Within hybrid DFT (HSE06), Cu replacing Zr in monoclinic zirconia (P21/c, #14) (charge +2, spin 3/2, about C1 symmetry, nucleus: O with 1 Cu at 1.84 Å and 2 Zr at 2.36 to 2.42 Å, with the most spin) (remark: a lower, rearranged state exists; the ground state is unsure) is found to have a principal ¹⁷O hyperfine value (smallest in size) of 21.2 MHz, a principal ¹⁷O hyperfine value (middle in size) of 22.5 MHz, a principal ¹⁷O hyperfine value (largest in size) of -107 MHz and a core-polarization part of the isotropic ¹⁷O hyperfine coupling of 39.6 MHz.
Ag replacing In in indium phosphide (InP) (defect charge -2, concentration 1e20 cm⁻³, carrier-phonon scattering not included) was studied in r2SCAN + T-matrix and Boltzmann transport (remark: this method missed its lab check on dopants that give free carriers; the defect's scattering is probably a little low; the change in the bonds probably reaches beyond the atoms calculated), where its lattice thermal conductivity at 300 K (with only the defect's force-constant change) equals 29.1 W/(m K).
Os on Al's site in α-Al2O3 (R-3c) (net spin 1 μB at charge -4 and 2 μB at charge -5, in a metastable form at charge -4) was studied in hybrid DFT (HSE06) (remark: one charge is never the lowest (negative U); the same atoms are lower as another defect; a lower electronic state was found; an unsure charge correction; such values missed their lab check), where its relaxation energy (charge -4, from the geometry of charge -5) equals 1.78 eV, its Huang Rhys factor (charge -4, from the geometry of charge -5) equals 53, its effective phonon energy (charge -4, along the -4/-5 configuration coordinate) equals 28 meV, its relaxation energy (charge -5, from the geometry of charge -4) equals 2.03 eV, its Huang Rhys factor (charge -5, from the geometry of charge -4) equals 63 and its effective phonon energy (charge -5, along the -4/-5 configuration coordinate) equals 28 meV.
a single Ru adatom on one pseudomorphic layer of Ni grown on Co(0001) was studied in r2SCAN+rVV10 (remark: not checked against measurements; the added element's arrangement is assumed), where its hopping diffusion barrier in the easiest direction equals 0.122 eV.
Within HSE06 on r2SCAN geometries, a Zn atom (bonded to 4 O at 1.86 to 2.19 Å) in amorphous In-Ga-Zn oxide (In:Ga:Zn = 3:1:2) (defect-free, quenched sample 7) (remark: such values missed their lab check; a learned potential made the glass) is found to have a quadrupole coupling C_Q of ⁶⁷Zn of -34.1 MHz.
An O atom (neighbours Zn at 1.94 Å (which has 4 O), In at 2.07 Å (6 O), In at 2.14 Å (5 O)) in amorphous In-Ga-Zn oxide (In:Ga:Zn = 3:1:1) (defect-free, quenched sample 1, 1 eV broadening, energy scale calibrated to ZnO's measured peak) was studied in LAK with a full core hole on r2SCAN geometries (remark: not checked against measurements; a learned potential made the glass), where its peak cross-section of the O K-edge absorption (1st of 3 peaks) equals 1.07 Mb, its peak cross-section of the O K-edge absorption (2nd of 3 peaks) equals 0.64 Mb and its peak cross-section of the O K-edge absorption (3rd of 3 peaks) equals 0.51 Mb.
Within r2SCAN+rVV10, tetragonal (P42/nmc) HfO2 with In on 18.8% of the cation sites and compensating vacancies on 4.69% of the O sites (stress-free, one quasi-random Hf26In6O61 cell) (remark: not checked against measurements; the tetragonal cell is distorted, and is tetragonal only on average) is found to have a shortest edge of the pseudocubic cell of 5.083 Å, a middle edge of the pseudocubic cell of 5.100 Å and a longest edge of the pseudocubic cell of 5.105 Å.
The reaction O-H* + Hf(MeCp)2Me(OMe) → O-Hf(MeCp)2Me* + MeOH (Hf(MeCp)2Me(OMe) = methoxo(methyl)bis(methylcyclopentadienyl)hafnium) on amorphous SiO2 surface bearing 4.1 OH groups per nm² (surface cell area 1.45 nm², p = 10 Pa) was studied in transition-state theory on r2SCAN+rVV10 (remark: this method missed its lab check on sticking probabilities; one patch of a glass that a learned potential made; the reference surface relaxed to a lower form; the slab has a lower form), where its log10 of the net rate per site in s⁻¹, ignoring competing reactions (150 °C) equals 1.9, its log10 of the net rate per site in s⁻¹, ignoring competing reactions (250 °C) equals 1.8, its log10 of the net rate per site in s⁻¹, ignoring competing reactions (350 °C) equals 0.8 and its log10 of the net rate per site in s⁻¹, ignoring competing reactions (450 °C) equals 0.0.
Within harmonic transition-state theory on optB88-vdW//rev-vdW-DF2, the reaction CH3NH2* → CH3* + NH2* on Si-terminated tetragonal WSi2(112) (remark: the same calculation in rev-vdW-DF2 missed its lab check on barriers) is found to have a log10 of the forward rate constant in s⁻¹ (200 °C) of -2.3, a log10 of the forward rate constant in s⁻¹ (300 °C) of 0.4, a log10 of the forward rate constant in s⁻¹ (400 °C) of 2.2, a log10 of the backward rate constant in s⁻¹ (300 °C, per site at unit coverages) of -13.3 and a log10 of the reaction probability per collision from the gas (300 °C) of -5.9.
Within r2SCAN+rVV10, the TiN/o-Hf0.5Zr0.5O2/TiN stack in short circuit ((001)-oriented Pca2_1 film, Ti-terminated (111) electrodes) (8 cation planes thick, ordered alloy, rock-salt TiN strained to fit the film, abrupt single-domain model, polarization counted from cubic fluorite, with 1/2 N added for each outermost cation at its top interface, polarized away from the top interface, planes counted from the interface that the polarization points away from) (remark: not checked against measurements; the film became distorted at an interface) is found to have an out-of-plane polar cation-anion offset in cation plane 2 of 0.23 Å, an out-of-plane polar cation-anion offset in cation plane 3 of 0.25 Å, an out-of-plane polar cation-anion offset in cation plane 4 of 0.25 Å, an out-of-plane polar cation-anion offset in cation plane 5 of 0.25 Å, an out-of-plane polar cation-anion offset in cation plane 6 of 0.25 Å and an out-of-plane polar cation-anion offset in cation plane 7 of 0.17 Å.
An O atom (bonded to 1 In and 2 Ga at 1.81 to 2.19 Å) in indium gallium oxide (amorphous, 1 In per 1 Ga) (no defects, quench #3) was studied in DFT (r2SCAN) (remark: such values missed their lab check; a learned potential made the glass), where its quadrupole coupling C_Q of ¹⁷O equals 5.16 MHz and its field-gradient asymmetry η equals 0.46.
the gas-phase ion-pair formation e⁻ + SnH3Me → SnH2Me⁺ + H⁻ + e⁻ was studied in ωB97M-V//ωB97X-D3(BJ) (remark: not checked against measurements), where its thermochemical threshold energy at 0 K equals 9.54 eV.
Within r2SCAN+rVV10, a (111) superlattice of perovskite SrTiO3 and SrZrO3 (1 and 1 cation planes in turn, stress-free) (remark: not checked against measurements) is found to have an energy relative to 0.5 perovskite SrTiO3 + 0.5 perovskite SrZrO3 of 66.0 meV per formula unit.
A neutral N atom on C's site in H-saturated 4H-SiC(11-20) (1.07 nm² simulation cell) was studied in rev-vdW-DF2//r2SCAN+rVV10 (remark: r2SCAN+rVV10 missed its lab check; includes a rearrangement of the surface; may include the trapping of the dopant's carrier), where its segregation energy from the fifth atomic layer to the second atomic layer (negative if favourable) equals 0.20 eV.
the Si-N bond-breaking reaction in wet etching of silicon nitride (modeled as a Si(NHSiH3)3-NH2 cluster) by aqueous HF2⁻ with NH4⁺ (3 extra explicit H2O, [preassociated etchant] = 1 M, associative mechanism) was studied in r2SCAN-D4/SMD//B3LYP-D4 (remark: this method missed its lab check), where its Gibbs energy of the reactant complex relative to the separated reactants (25 °C) equals -7.7 kJ/mol, its Gibbs energy of the first transition state relative to the separated reactants (Si-F forms, 25 °C) equals 25.0 kJ/mol, its Gibbs energy of the intermediate relative to the separated reactants (adduct, 25 °C) equals -34.8 kJ/mol, its Gibbs energy of the second transition state relative to the separated reactants (Si-N breaks, 25 °C) equals -14.3 kJ/mol and its Gibbs energy of the product complex relative to the separated reactants (25 °C) equals -42.3 kJ/mol.
Within optB88-vdW//PBE0-D3(BJ), the gas-phase reaction cyclo[C(CH2CH3)CH2CH2CHCHCH] → cyclo[C(CH2CH3)CH2CHCHCHCH] + H (remark: not checked against measurements) is found to have a reaction enthalpy at 298 K of 299.2 kJ/mol.